DFT results

TiNb₆MoO₂₀ (No. 6) by HSE06 -> theoretical E_gap 2.90 eV
Ca₇Y₅Os₄O₂₄ (No. 1) by r²SCAN -> B0 160 GPa
Cu₂HfI₆ (No. 14) by DD-r2SCANH with spin-orbit coupling -> theoretical E_gap 2.82 eV
(100)-oriented LiCuZnSiS₄ surface (No. 82), slab: large by the study of adsorption in HSE06+D4 (starting from r2SCAN's structures) -> adsorption energy E_ads of CO calculated using HSE06 with the D4 dispersion correction -0.83 eV
Ti3TaO3N (Amm2), (110) surface by r²SCAN -> electron work function 3.76 eV
PtSc₁₅Ge₈Se₃₂ (No. 12) by r2SCANh (remark: the magnetic order is undecided) -> maximum local magnetic moment 0.38 Bohr magnetons, spontaneous magnetization 0.01 T
LuScO₃ (No. 73) by a search for hops corrected in HSE06 (with a learned potential, which alone relaxed some or all structures) -> HSE06 migration barrier of interstitial Cu along the lowest-energy path 0.38 eV
NiZnP (No. 216) by r²SCAN -> V/N 13.4 Å^3/atom
K2Sr2Te3 (R-3m) by vdW-DF-cx -> theoretical E_gap 2.15 eV
Ga₁₈Se₁₇ (No. 12) by r2SCAN+rVV10 -> net spin moment 0.00 Bohr magnetons per atom
NH₄CuAl₂(NH₃)F₈ (No. 1) by r2SCAN+rVV10 -> self-trapping energy of the hole polaron 2.08 eV, energy of the self-trapped hole level above the valence band maximum 3.83 eV
(101)-oriented CuSiP₂ surface (No. 122) by r²SCAN -> surface energy σ 0.92 J/m²
SrIr₄Sn₆ (No. 121), neutral vacancy on the Sr sublattice by r²SCAN -> change in total cell magnetization due to one vacancy 0.00 Bohr magnetons
(0001)-oriented Sr₂Th₃CSb₃ surface (No. 193) by r²SCAN -> electron work function 2.31 eV
SnWO₄ (No. 52) by r²SCAN -> separation between the self-trapped electron level and the bottom of the conduction band 1.11 eV, stabilization energy due to electron self-trapping 0.25 eV, self-trapping energy of a metal- or metalloid-centered electron polaron 0.25 eV
Sb₂O₄(SO₄) (No. 13) by HSE06 -> net spin moment 0.00 Bohr magnetons per atom
Hf₃Al₃N (No. 227) by r²SCAN -> elongation of the equilibrium morphology 1, flatness of the Wulff construction 1, average surface energy of the equilibrium crystal shape 1.90 J/m², E_f of a 5 nm nanoparticle -0.640 eV per atom, Wadell sphericity of the Wulff polyhedron 0.98
Cs₂CuTaSe₄ (No. 13) by r2SCAN+rVV10 -> calculated density 5.34 g/cm3, energy above the convex hull of competing phases -12 meV atom⁻¹, E_coh 4.26 eV per atom
KHC₂O (No. 1) by HSE06 -> theoretical smallest valence-to-conduction band separation at the same k-point 0.71 eV
LaTiNbO₆ (No. 33) by r2SCANh -> formation enthalpy -3.42 eV per atom
Cs2Ga2O(BO3)2 (P21/c) by HSE06 -> theoretical E_gap 5.74 eV
ordered Mg₀.₅Zn₀.₅BeTe₂ (No. 4) by derived from a search for surface states (r2SCAN) (remark: may differ on a face or cut of like energy) -> semilocal Eg(surface)/Eg(bulk) 100 %
Y₃NbO₇ (No. 20), Ca substituting for Y by r2SCAN, against HSE06's band edges -> EC − ED 3.45 eV, acceptor charge transition level referenced to the VBM 0.97 eV, depth of the defect's deepest level from the nearer band edge 0.97 eV
Ni3GaSb (Pnma) by HSE06 -> maximum local magnetic moment 0.42 Bohr magnetons, spontaneous magnetization 0.16 T
Li₈Th₃ZrTe₁₂ (No. 3) by r²SCAN -> B0 25 GPa
Tl3Sc5O12 (R-3), neutral O vacancy, O-rich by r²SCAN -> energy of formation 2.51 eV
AcWN3 (P4mm), (210) surface by r²SCAN -> ionization potential (IP) 4.38 eV
Ba₂As₂O₇ (No. 15) by HSE06 -> theoretical smallest valence-to-conduction band separation at the same k-point 5.85 eV, calculated density 4.94 g/cm3, energy above the convex hull of competing phases 8 meV atom⁻¹
Ge₅O(AsO₄)₆ (No. 148) by r²SCAN -> calculated density 3.97 g/cm3, energy above the convex hull of competing phases 18 meV atom⁻¹, E_coh 4.41 eV per atom
Pd₂Ag₃ (No. 71) by r2SCAN+rVV10 -> net spin moment 0.00 Bohr magnetons per atom
WFeIr₂ (No. 63) by r²SCAN -> calculated density 18.70 g/cm3, energy above the convex hull of competing phases 58 meV atom⁻¹, E_coh 6.95 eV per atom, total density of states (TDOS) at EF 0.50 per eV per atom
LiSb₃O₈ (No. 14) by r2SCAN for the defects, against the other code's G0W0 band edges -> p-type pinning energy E_pin(p) − E_VBM(G₀W₀) 2.08 eV, n-type doping limit below the G0W0 CBM -1.13 eV